Zr interstitial in a-TaB2, relaxed from the largest voids, mean over sites | DFT-r2SCAN (remark: this method missed its lab check; a learned potential made the glass; single hops understate the barrier to diffusion) | energy barrier of the most facile single hop: 3.05 eV | solution energy at the transition state of the lowest-barrier hop (bulk Zr reference): 2.61 eV
an extra K atom in amorphous Ti42Si8N50, relaxed from the largest voids, mean over sites | PBEsol on r²SCAN geometries (remark: the same calculation in r2SCAN missed its lab check; a learned potential made the glass; other atoms move most in some hops; single hops understate the barrier to diffusion) | energy barrier of the most facile single hop: 2.63 eV | solution energy at the transition state of the lowest-barrier hop (bulk K reference): 3.21 eV
an extra Zn atom in amorphous W2C, relaxed from the largest voids, mean over sites | DFT-r2SCAN (remark: this method missed its lab check; a learned potential made the glass; the glass settled further at some sites; some hops don't start from their lowest state; single hops understate the barrier to diffusion) | energy barrier of the most facile single hop: 2.23 eV | solution energy at the transition state of the lowest-barrier hop (bulk Zn reference): 3.38 eV
Re interstitial in a-Ni55W45, relaxed from the largest voids, mean over sites | RPBE on r²SCAN geometries (remark: the same calculation in r2SCAN missed its lab check; a learned potential made the glass; other atoms move most in some hops; single hops understate the barrier to diffusion) | energy barrier of the most facile single hop: 2.39 eV
Si interstitial in a-TaB2, relaxed from the largest voids, mean over sites | DFT-r2SCAN (remark: this method missed its lab check; a learned potential made the glass; a lower path may be missing; single hops understate the barrier to diffusion) | energy barrier of the most facile single hop: 1.41 eV | solution energy at the transition state of the lowest-barrier hop (bulk Si reference): 2.55 eV
Hf interstitial in a-Ti47N33O20, relaxed from the largest voids, mean over sites | RPBE on r²SCAN geometries (remark: the same calculation in r2SCAN missed its lab check; a learned potential made the glass; single hops understate the barrier to diffusion) | energy barrier of the most facile single hop: 1.52 eV | solution energy at the transition state of the lowest-barrier hop (bulk Hf reference): 1.27 eV
Sn interstitial in a-Ru46W28N26, relaxed from the largest voids, mean over sites | PBEsol on r²SCAN geometries (remark: the same calculation in r2SCAN missed its lab check; a learned potential made the glass; other atoms move most in some hops; some hops don't start from their lowest state; some hops end in hardly any well; single hops understate the barrier to diffusion) | energy barrier of the most facile single hop: 1.66 eV | solution energy at the transition state of the lowest-barrier hop (bulk Sn reference): 2.02 eV
Zr interstitial in a-Ti38B25N37, relaxed from the largest voids, mean over sites | RPBE on r²SCAN geometries (remark: the same calculation in r2SCAN missed its lab check; a learned potential made the glass; some hops don't start from their lowest state; other atoms move most in some hops; single hops understate the barrier to diffusion) | energy barrier of the most facile single hop: 1.47 eV | solution energy at the transition state of the lowest-barrier hop (bulk Zr reference): 0.38 eV
Zr interstitial in a-W50Si20N30, relaxed from the largest voids, mean over sites | DFT-r2SCAN (remark: this method missed its lab check; a learned potential made the glass; single hops understate the barrier to diffusion) | energy barrier of the most facile single hop: 2.21 eV | solution energy at the transition state of the lowest-barrier hop (bulk Zr reference): 0.94 eV
Sb interstitial in a-Zr41Si11N48, relaxed from the largest voids, mean over sites | RPBE on r²SCAN geometries (remark: the same calculation in r2SCAN missed its lab check; a learned potential made the glass; single hops understate the barrier to diffusion) | energy barrier of the most facile single hop: 1.19 eV | solution energy at the transition state of the lowest-barrier hop (bulk Sb reference): 2.19 eV
an extra In atom in amorphous Ru72B28, relaxed from the largest voids, mean over sites | PBEsol on r²SCAN geometries (remark: the same calculation in r2SCAN missed its lab check; a learned potential made the glass; other atoms move most in some hops; single hops understate the barrier to diffusion) | energy barrier of the most facile single hop: 2.33 eV
In interstitial in a-W64B20N16, relaxed from the largest voids, mean over sites | DFT-r2SCAN (remark: this method missed its lab check; a learned potential made the glass; other atoms move most in some hops; some hops don't start from their lowest state; single hops understate the barrier to diffusion) | energy barrier of the most facile single hop: 2.43 eV | solution energy at the transition state of the lowest-barrier hop (bulk In reference): 4.69 eV